Simulation summary

Crystal, Space group, Method, Magnetic moment [μ_B/atom]
tetragonal gadolinium nickel germanide GdNi2Ge2, I4/mmm, GGA-PBE, 0.00